Cl (space group Cmce), at 6 GPa by evGW0@r2SCAN -> calculated band gap 5.32 eV